| Formula | System | Theory | Remark | Result |
|---|---|---|---|---|
| (2×1) Si(001) with H termination everywhere else | band of the antisymmetric deformation of SiH3 bonded to Ge (mixed with the antisymmetric deformation of SiH3 bonded to Si; 2 modes per cell) at the reacting site after the step Si2H6(g) → SiH3* + SiH3* (at the two atoms of one dimer (bare Si and bare Ge)), cell area 2.4 nm² | r2SCAN+rVV10 | not checked against measurements; this method's intensities are noisy on Si and Ge, and weak ones by twofold or more; the product may have lower forms | IR intensity per cell from the dynamic dipole normal to the surface 5.5 km/mol |
| hydroxylated (101) face of α-cristobalite SiO₂ with 4.9 OH nm⁻² present as single silanols | band of the bend of OH bonded to Si (mixed with the Si-O stretch of OH bonded to Si; the lower in wavenumber of 2 such; one mode per cell) at the reacting site after the step Hf-O-H* + SiCl4 → Hf-O-SiCl3* + HCl (earlier: HfCl4 binds at O-H and loses Cl as HCl, then H2O replaces the grafted group's Cl with OH, releasing HCl (three times)), cell area 1.6 nm² | PBEsol | not checked against measurements; a dipole slope is far from the other methods'; the product may have lower forms; rough, from few k-points | in-plane IR intensity per cell (x + y) 110 km/mol |